Compound; Space group; Functional; Volume [Å3/atom]
ordered Ge0.125Si0.875; #146; PBEsol; 18.3